Calculations on MnGeSe3 (No. 148) with DFT-HSE06 yield a calculated band gap in one spin channel of 2.19 eV.

With r2SCAN+rVV10, we obtain for SrSnF4 (No. 129) a ratio of bulk to shear moduli (K/G) of 2.06, a P-wave velocity VP of 3.45 km/s, a transverse speed of sound of 1.87 km/s, an average acoustic velocity of 2.09 km/s, a characteristic Debye temperature Θ of 251 K and a minimum lattice thermal conductivity of 0.65 W/m·K.

With DFT-r2SCAN, we obtain for La4AuAl (No. 11) a La 5d PDOS at EF (states/eV/La atom) of 1.05, a La 4f PDOS at EF (states/eV/La atom) of 0.12, an Au 5d PDOS at EF (states/eV/Au atom) of 0.086 and an Al 3p PDOS at EF (states/eV/Al atom) of 0.48.

With DFT-r2SCAN, we obtain for MnZr2S4 (Cm) (remark: metallic, and in good metals electrons carry most of the heat) a ratio of bulk to shear moduli (K/G) of 2.36, a P-wave velocity VP of 4.74 km/s, a transverse speed of sound of 2.47 km/s, an average acoustic velocity of 2.76 km/s, a characteristic Debye temperature Θ of 299 K and a minimum lattice thermal conductivity of 0.71 W/m·K.

Calculations on ScMnCoSi2 (No. 119) with DFT-r2SCAN yield a lightness (L*) of 75, a colour parameter a* of 1, a CIELAB b* of 3 and a CIELAB chroma C* of 3.

Calculations on K2AuBi (Cmcm) with r2SCAN+rVV10 yield a dE_g/dP of 7.8 meV/GPa, a calculated bandgap volume deformation potential αV of -0.14 eV, a calculated change in the smallest direct energy gap per unit volumetric strain of -0.04 eV and an incompressibility K of 17.7 GPa.

With DFT-r2SCAN, we obtain for LaScRu (No. 129) a Ru 4d orbital occupancy per atom of 7.5 and an EF-referenced center of mass of the occupied Ru 4d partial DOS of -2.14 eV.

Calculations on Sc2Te3 (No. 70) with r2SCAN+rVV10 yield an average Bader volume per Sc atom of 11.7 Å³ and an average Bader volume per Te atom of 41.7 Å³.

Calculations on Ta2V3Si (No. 194) with DFT-r2SCAN (remark: metallic, and in good metals electrons carry most of the heat) yield an electron thermal conductivity ke at 300 K (WF law) of 9.9 W/m·K, a ratio of bulk to shear moduli (K/G) of 2.72, a P-wave velocity VP of 5.47 km/s, a transverse speed of sound of 2.71 km/s, an average acoustic velocity of 3.05 km/s, a characteristic Debye temperature Θ of 372 K and a minimum lattice thermal conductivity of 1.0 W/m·K.

With DFT-r2SCAN, we obtain for Sc6Ni5 (No. 71) a reflectance at a wavelength of 450 nm of 38 %, a reflectance at a wavelength of 550 nm of 38 %, a reflectance at a wavelength of 633 nm of 42 % and a reflectance at a wavelength of 650 nm of 44 %.

With DFT-r2SCAN, we obtain for ScAg8 (No. 139) a bare conduction-electron plasma energy Ep of 5.04 eV, a lowest principal unscreened plasma frequency of 4.84 eV, a lowest bulk plasmon energy of 8.26 eV, a −ε1/ε2 at 633 nm of 0.97, an absorptance averaged over the solar spectrum in the opaque limit of 29 % and a daylight transmission at 10 nm thickness of 36 %.

With DFT-r2SCAN, we obtain for TaFeRu2 (No. 225) a real part ε1 of the complex permittivity for 633 nm light of 4.4 and an ε2 at 633 nm of 26.